[optB88-vdW] Ge8SSe7 in Pm: formation energy per atom = -0.32 eV per atom
[r2SCAN+SOC] Sr3CaZn2 in P4/mmm, neutral missing Ca atom (v(Ca)), 24-atom host supercell, chemical potentials taken from the elemental phases: defect formation enthalpy ΔH_f = 1.02 eV
[hybrid DFT (HSE06)] Rh2NiPtGe2 in P-4m2: average DOS within approximately ±0.4 eV of the Fermi level = 0.334 states/eV per atom, formation energy referenced to the F-43m phases of RhPtGe and RhNiGe = 12.78 meV per atom
[MACE-MPA-0 (machine-learned potential)] Hf4Ru5Sn in P4/mmm: lowest zone-center optical phonon frequency (negative if imaginary) = 49.08 cm⁻¹